Calculated properties

Na3CaMg5Al3P8 (P1); derived from HSE06, and from the study of doping limits (r2SCAN, against HSE06's band edges); Fermi energy range ΔE_F between the two doping limits 0.94 eV
LiTlMgZnS4 (I-4); derived from HSE06, and from the study of doping limits (r2SCAN+rVV10, against HSE06's band edges); Fermi energy range ΔE_F between the two doping limits 0.67 eV
CsRb2Ag3Sb2 (R-3m); derived from HSE06, and from the study of doping limits (r2SCAN+rVV10, against HSE06's band edges); Fermi energy range ΔE_F between the two doping limits 2.28 eV
AgMg2GaSe4 (Pmn2_1); derived from HSE06, and from the study of doping limits (r2SCAN, against HSE06's band edges); Fermi energy range ΔE_F between the two doping limits 1.28 eV
chalcopyrite lithium indium diselenide; derived from HSE06, and from the study of doping limits (r2SCAN, against HSE06's band edges); Fermi energy range ΔE_F between the two doping limits 2.18 eV
Li2BaTiSe4 (I-42m); derived from HSE06, and from the study of doping limits (r2SCAN+rVV10, against HSE06's band edges); Fermi energy range ΔE_F between the two doping limits 1.41 eV
Sr3P2H4 (C2/m); derived from HSE06, and from the study of doping limits (r2SCAN+rVV10, against HSE06's band edges); Fermi energy range ΔE_F between the two doping limits 0.91 eV
ZnAlAsSe (R3m); derived from HSE06, and from the study of doping limits (r2SCAN+rVV10, against HSE06's band edges); Fermi energy range ΔE_F between the two doping limits 1.54 eV